Task: estimate the rev-vdW-DF2 result for the reaction CF3CHO* → CF3CO* + H* on Rh(100).
Answer: C-H bond length in the transition state (breaking bond) 1.47 angstrom, magnitude of the imaginary frequency at the transition state in the rigid-slab approximation 605 cm^-1, net adsorbate charge at the transition state from Bader analysis -0.66 e and ΔZPE‡ (forward) -0.11 eV

Task: estimate the rev-vdW-DF2 result for the surface reaction CH$_{3}$CH$_{2}$I* → CH$_{2}$CH$_{2}$I* + H* over Ir(111) in the presence of 3.1 adsorbed acac groups per nm² (1.61 nm² cell, acac: acetylacetonate) (remark: the layer has a lower arrangement that the search missed; the barrier may be too high, as the path starts above the reactants' lowest state; the layer rearranges into a higher form than its reference, and a lower one may exist; the search may have missed a lower arrangement of the layer).
Answer: C-H bond length in the transition state (breaking bond) 1.38 angstrom, magnitude of the imaginary frequency at the transition state in the rigid-slab approximation 653 cm^-1, net adsorbate charge at the transition state from Bader analysis -0.12 e and ΔZPE‡ (forward) -0.17 eV

Q: What does rev-vdW-DF2 give for the reaction CH3O* → HCHO* + H* on Al/Cu-terminated θ-CuAl2(101)?
A: The C-H bond length in the transition state (breaking bond) is 1.88 angstrom, the magnitude of the imaginary frequency at the transition state in the rigid-slab approximation is 605 cm^-1, the net adsorbate charge at the transition state from Bader analysis is -1.13 e and the ΔZPE‡ (forward) is -0.17 eV.

Task: estimate the rev-vdW-DF2 result for the reaction Ru(cymene)(tmm)* → Ru(CH2C(CH)CH2)(cymene)* + H* on Ru(0001) precovered with 7.5 O per nm² (1.59 nm² cell, cymene: p-cymene, tmm: trimethylenemethane).
Answer: C-H bond length in the transition state (breaking bond) 1.66 angstrom, magnitude of the imaginary frequency at the transition state in the rigid-slab approximation 760 cm^-1, net adsorbate charge at the transition state from Bader analysis 0.29 e and ΔZPE‡ (forward) -0.14 eV

Task: estimate the rev-vdW-DF2 result for the reaction MoO2(acac)2* + O* → MoO2(CH3C(O)CC(CH3)O)(acac)* + OH* on Mo(110) precovered with 4.6 O per nm² (1.75 nm² cell, acac: acetylacetonate).
Answer: C-H bond length in the transition state (breaking bond) 1.58 angstrom, d(H–O) at the transition state for the incipient bond 1.19 angstrom, magnitude of the imaginary frequency at the transition state in the rigid-slab approximation 1325 cm^-1, net adsorbate charge at the transition state from Bader analysis -3.31 e and ΔZPE‡ (forward) -0.15 eV